DFT results

surface-fluorinated β-Ga2O3(010), 11.6 F nm⁻², ligand transfer F* + Hhfac → hfac* + HF, which hands hfac to a top Ga atom (originally bonded to 3 F and 2 O), periodic surface cell, 1.37 nm² in area
functional: ωB97M-V//r²SCAN+rVV10
remark: r2SCAN+rVV10 missed its lab check on barriers; a lower path may exist; a more strongly bound state lies off this path; the surface is metastable, as it has a lower form
effective barrier including desorption, defined as the largest rise from any state to a later state: 0.86 eV

H/TiN(100) at a coverage of 2.8 atoms/nm² on the initially bare surface, recoil ejection of TiH from the surface, 8.873 eV of recoil energy imparted along the outward normal to the entire TiH moiety, attached via 5 Ti–N bonds with its Ti lying 1.74 Å beneath the topmost atom, 0.71 nm² simulation cell, 0 K, single run
functional: r²SCAN molecular dynamics
outward normal displacement Δz of TiH at 125.8 fs: 3.52 angstrom

BHCl2 + SiH4 → BH2Cl + SiH3Cl (gas-phase ligand exchange)
functional: ωB97X-D3(BJ)
Si–Cl internuclear separation for the new bond in the second-listed product: 2.05 angstrom
second-product Mayer bond order for the newly created Si–Cl bond: 1.13
Hirshfeld charge of the silicon atom in the second product: 0.34 e

Al3Ir (space group P6_3/mmc), self-supporting film (orientation (0001), thickness 0.39 nm), 3 atomic layers thick, Al outermost and Al/Ir second on each side, 1.32 Å apart before relaxation, current in the [11-20] direction at 300 K
functional: PBEsol on rescaled r²SCAN geometries
remark: not checked against measurements; very sensitive to the Fermi level; run without spin, though it may be magnetic
ballistic conductance per unit width: 3.59 G₀/nm
G_ballistic/A: 0.720 ×10¹⁵ S/m²
ratio of ballistic conductance per cross-sectional area to that of the bulk: 2.68
(σ/τ)/(σ/τ)_bulk at equal constant τ: 1.31

clean Co(0001), Cl atom (in Cl4W; bonded to W, and to Co of the surface; one of 2 alike) of reacted WCl6 (split into Cl4W (on Co) and 2 × Cl (on Co)), surface coverage 1.19 nm⁻²
functional: r²SCAN ΔSCF on r²SCAN+rVV10 geometries
remark: not checked against measurements; other products may be lower
Cl 2p3/2 BE shift (after adding the work function of the surface without adsorbates, reference: Cl attached to W in WCl6 vapor): -2.29 eV
Cl 2p3/2 BE shift, initial-state part (adsorbate-free surface WF added, reference: Cl bonded to W in gas-phase WCl6): -0.13 eV
Cl 2p3/2 BE shift due to final-state effects, referenced to Cl bound to W in WCl6 vapor (WF of the adsorbate-free surface added to the BE): -2.16 eV

gaseous triplet Cu(SiH2Cl)(acac)Cl, acac: acetylacetonate
functional: ωB97X-D3(BJ)
remark: a species has a lower, rearranged form; a species is a high-lying triplet, not what would really form
permanent electric dipole moment (μ): 5.59 D

a-In-Mg-Zn-O (In:Mg:Zn = 3:1:2) containing an H_i defect, total charge -1, hydroxyl O with neighbours Zn (2.01 Å) and In (2.10 Å), 1.61 Å between H and the next O
functional: r²SCAN
remark: a learned potential made the glass; this method's wavenumbers just missed their lab check
harmonic O–H stretch wavenumber: 3015 1/cm
bond length d(O-H): 0.999 angstrom
net Bader charge of H: 0.63 e

germanium (100) surface in the 2×1 reconstruction with one chlorine atom bonded to each dimer atom, N atom (in C8H24HfN4; bonded to 2 C and Hf; one of 3 alike) of reacted Hf(NMe2)4 (turned into C8H24ClHfN4 (with Cl from the slab, on Ge)), surface coverage 0.78 nm⁻²
functional: r²SCAN ΔSCF on r²SCAN+rVV10 geometries
remark: its lab check passed, but had no case like this; other products may be lower
N 1s core ionization energy (relative to the vacuum level of the surface with no adsorbate, calibrated using one experimental peak): 402.74 eV

GaN, manganese–vacancy complex (Mn_Ga–V_N), charge +1, spin 2, about Cs symmetry, nucleus: Ga with 4 N at 1.93 to 1.95 Å, 3.23 Å from the atom with the most spin, mean of 2 alike
functional: HSE06
remark: the isotropic part lacks core polarization
smallest-magnitude principal value of the ⁶⁹Ga hyperfine tensor: 14.4 MHz
middle principal value of A(⁶⁹Ga) by magnitude: 15.2 MHz
gallium-69 hyperfine parameter along the principal axis of strongest coupling: 18.6 MHz

4H-SiC (space group P6_3mc), iridium interstitial defect (Ir_i), 4H polytype, charge +2, spin 1/2, about Cs symmetry, nucleus: Ir with 6 C at 2.17 to 2.36 Å and 5 Si at 2.18 to 2.63 Å, part of the defect and with the most spin
functional: PBEsol on HSE06 geometries
remark: transition-metal guests' couplings missed their lab check; this charge is never the stable one; sensitive to the k-mesh; much of the isotropic part may be the PAW potential's error; the PAW potential made test molecules' isotropic parts too large; the orbital term is left out, and may be large; the isotropic part lacks core polarization
¹⁹³Ir isotropic hyperfine parameter a: -9.47 MHz

zircon-type HfSiO4, silicon–vacancy complex (Si_Hf–V_O), most stable geometry for each charge state
functional: HSE06
remark: its two charges lie on unlike sites or axes; it may have changed its form; not checked against measurements
(+2/0) charge transition level above the VBM at +2% biaxial strain in the (001) plane: 3.826 eV

GaN with SiO2 films on its polar faces, Ga atom (bonded to 3 N at 1.98 to 2.02 Å; 3.0 Å from the defect's centre; 0.6 Å into the GaN from the interface at the Ga face (0001) of GaN) at an O vacancy with added F (charge 0; spin moment 1 μB; 1.0 Å into the amorphous SiO2 from the interface at the Ga face (0001) of GaN) in a stack
functional: PBEsol ΔSCF on HSE06 geometries
remark: atoms' shifts narrowly missed their lab check; one small model of the interface
initial-state Ga 2p binding energy shift relative to the same atom in the defect-free structure: -0.60 eV
final-state term of ΔE_B(Ga 2p) relative to the same atom in the defect-free model: -0.26 eV

CH3Cl adsorbed on Al/Cu-terminated θ-CuAl2(101)
functional: detailed balance with unit sticking on optB88-vdW//rev-vdW-DF2
remark: the same calculation in rev-vdW-DF2 missed its lab check on binding energies
lg(k_des/s⁻¹) at T = 200 °C: 11.3
lg(k_des/s⁻¹) at T = 300 °C: 11.8
lg(k_des/s⁻¹) at T = 400 °C: 12.0

β-Si3N4(0001) surface terminated with 6.0 OH and 6.0 NH per nm², gain peak (mostly the N-H stretch of hydrogen-bonded NH bonded to two Si) in the infrared difference spectrum (after less before, reacting groups only, field normal to the surface, 20 cm-1 line width) of the step O-H* + HfCl4 → O-HfCl3* + HCl, computational cell 1.5 nm² in area
functional: r²SCAN+rVV10
remark: such values missed their lab check in r2SCAN+rVV10; the product may have lower forms
harmonic wavenumber: 3492 1/cm

ZnO, copper–indium complex (Cu_Zn–In_Zn), charge +1, spin 1/2, about C1 symmetry, nucleus: O with 1 Cu at 1.91 Å and 3 Zn at 1.95 to 2.01 Å, 1.91 Å from the atom with the most spin
functional: HSE06
remark: the sign means little, as η is near 1
nuclear quadrupole coupling constant of ¹⁷O: -0.78 MHz
EFG asymmetry parameter η: 0.91

bulk self-diffusion of tungsten
functional: RPBE
remark: the same calculation in r2SCAN missed its lab check
tungsten vacancy formation energy: 3.18 eV
E^f_SIA (W): 10.24 eV

elementary step CHCHCCH* + * → C2H2* + CHC* on Al-terminated NiAl(100)
functional: r²SCAN+rVV10//rev-vdW-DF2
remark: not checked against measurements
ΔE of reaction with adsorbates at infinite separation: 0.16 eV

nonpolar orthorhombic Pbcn HfO2 co-doped with 6.25% Gd on the cation sublattice and 3.12% F on the anion sublattice, zero stress, one Hf30Gd2O62F2 special quasirandom structure (SQS)
functional: r²SCAN
remark: not checked against measurements
shortest lattice parameter of the pseudocubic cell: 4.945 angstrom
median of the three pseudocubic lattice parameters: 5.240 angstrom
max(a_pc, b_pc, c_pc): 5.738 angstrom

bilayer of GaSe-type GaInS2 (S-Ga-In-S from the bottom) on SnSe2 in AbC BaaB stacking, stacking sequence read from the bottom up, capital letters denote anions, lattice-matched by strain
functional: rev-vdW-DF2 with spin-orbit coupling
remark: not checked against measurements
valence band edge E_v at the zone centre relative to the vacuum above the top surface: -6.247 eV
VBM weight on layer 1 from the bottom: 100 %
VBM weight on layer 2 from the bottom: 0.00 %
M-valley conduction band edge E_c relative to the vacuum level on the upper side: -5.710 eV
layer 1 character of the conduction-band minimum (bottom layer = 1): 98 %
layer 2 character of the conduction-band minimum (bottom layer = 1): 2 %

Si(100)-(2×1), with one Br on each dimer atom, etch step (*Si)2SiBr2 + Cl(g) → (*Si)SiBr2Cl + *Si• (Cl• breaking the Si-Si back bond; once the site has reacted with 1 Br2), 1.18 nm² cell
functional: r²SCAN+rVV10
remark: includes the strain of a crowded layer; one ligand starts as a bridge to another atom; other bonds change too
new silicon–chlorine bond length in the product: 2.06 angstrom

single P adatom on monolayer MoSe2
functional: r²SCAN+rVV10
shortest distance to an Se atom at the most stable adsorption site: 2.17 angstrom
Δz from the clean surface's topmost atom, at the most stable binding site: 2.12 angstrom
Bader partial charge at the energetically preferred site: 0.08 e
absolute Hirshfeld spin moment of the adatom at its most stable site: 0.80 μ_B

amorphous oxide of Ga and Zn in the atomic ratio 1:1, Ga atom (bonded to 4 O; 2.84 Å from the defect) at an O vacancy holding one H (charge +1; as H on metal; the missing O was bonded to 1 Ga and 2 Zn; nearest metals Zn at 1.6 Å, Zn at 1.9 Å, Ga at 2.8 Å, Ga at 3.2 Å and Ga at 3.4 Å)
functional: r²SCAN
remark: not checked against measurements; a learned potential made the glass; includes a lasting rearrangement of the glass; without the cell's charged background, about 0.2 eV higher per unit of positive charge; with the core hole its sign may differ
initial-state ΔBE(Ga 1s) vs. the Ga mean in the defect-free film: 0.56 eV
initial-state contribution to the Ga 1s binding energy shift, referenced to the same atom with no defect present: 0.38 eV

InP(100)-(2×2), ending in P dimers with one H each, recoil ejection of H from the surface, outermost H atom with 1 H-P bond to the surface, recoil along the outward surface normal, 1.39 nm² cell, 0 K
functional: r²SCAN+rVV10 on r²SCAN geometries
remark: not checked against measurements
unrelaxed removal energy of neutral H (all atoms fixed): 3.38 eV

an extra La atom in amorphous Al3O3N, charge +3, mean over cells' lowest sites
functional: r²SCAN
remark: a learned potential made the glass
q_Bader(La): 2.12 e
total spin moment M_tot: 0.0 μ_B

GaAs, carbon–gallium complex (C_As–Ga_As), charge +1, atom: As with 4 Ga at 2.45 to 2.50 Å, 4.2 Å from the defect
functional: r²SCAN ΔSCF
remark: such values missed their lab check; the ground state's spin is unsure; one k-point can split like atoms by about 0.3 eV
As 3d BE shift vs. pristine crystal: 0.25 eV
initial-state contribution to the As 3d core-level shift relative to the perfect crystal: 0.37 eV
final-state term of the As 3d CLS (referenced to the defect-free bulk): -0.12 eV

the reaction BH3* → BH2* + H* on Ir(211) precovered with 3.7 B per nm², 1.09 nm² cell
functional: harmonic transition-state theory on RPBE//rev-vdW-DF2
remark: a bond is so stretched that an adsorbate may be little more than its pieces; an adsorbed state may be short-lived; no saddle was found on the path
log10(k_1/s⁻¹), forward step, T = 200 °C: 10.6
log10(k_1/s⁻¹), forward step, T = 300 °C: 11.0
log10(k_1/s⁻¹), forward step, T = 400 °C: 11.3

HF-covered rutile GeO2(110) (5.6 HF/nm², initially bare), periodic surface cell, 1.07 nm² in area
functional: r²SCAN+rVV10
remark: sensitive to the slab's thickness
valence band edge of the top half of the slab, referenced to the vacuum level: -8.35 eV
E_CBM − E_vac for the slab's top half: -4.84 eV

single Ir-for-Co substitution 0.9 Å under the mixed Co–Si termination of CoSi(100)
functional: BEEF-vdW on rescaled rev-vdW-DF2 geometries
remark: the same calculation in rev-vdW-DF2 missed its lab check on pure metals; the clean slab may be magnetic
Ir_Co defect formation energy (μ_Ir from solid Ir, μ_Co from ferromagnetic bulk Co): -0.25 eV

OsAl (space group Pm-3m), vacancy-mediated migration of cobalt, on the Al sublattice, in a pair with one Al vacancy
functional: optB86b-vdW on r²SCAN geometries
μ(Co) at the transition state: 0.84 μ_B

HfO2 (space group Pca2_1), fluorine–titanium complex (F_O–Ti_Hf), charge -1, spin 1, on the O site with 3 Hf at a mean 2.10 Å, about C1 symmetry, nucleus: O with 3 Hf at 2.10 to 2.16 Å and 1 Ti at 2.16 Å, 2.16 Å from the atom with the most spin
functional: DD-PBE0 on HSE06 geometries
remark: the electron may be partly the host's own
isotropic hyperfine parameter a for ¹⁷O: 2.27 MHz
anisotropic part b of the ¹⁷O hyperfine interaction (A∥ = a_iso + 2b): 0.56 MHz
nuclear quadrupole coupling constant of ¹⁷O: -1.40 MHz
site spin magnetisation (Voronoi-cell integration): 0.033 electrons

α-quartz SiO2, carbon–vacancy complex (C_O–V_O), spin-polarized, total moment 1 μB at charge state +3 and 0 μB at charge state +2, not the lowest-energy structure but a metastable one at charge state +2
functional: HISS
remark: one charge is never the lowest (negative U); a lower electronic state was found; the pair isn't bound at some charges; an unsure charge correction; one vibration describes it poorly; such values missed their lab check
S_HR in charge state +3, from the geometry of charge state +2: 62
effective phonon energy ħΩ in charge state +3, along the +3/+2 configuration coordinate: 38 meV
S_HR in charge state +2, from the geometry of charge state +3: 69
effective phonon energy ħΩ in charge state +2, along the +3/+2 configuration coordinate: 27 meV
spectral width of the emission at T = 0 K (e⁻ capture, initial q = +3): 0.53 eV

single O2 molecule on a pristine free-standing InSe monolayer
functional: r²SCAN+rVV10
remark: r2SCAN+rVV10 missed its lab check on the few such cases measured; bonds of the sheet break open; one such state, which may not be the lowest
energy change on dissociative chemisorption from the free gas: -3.68 eV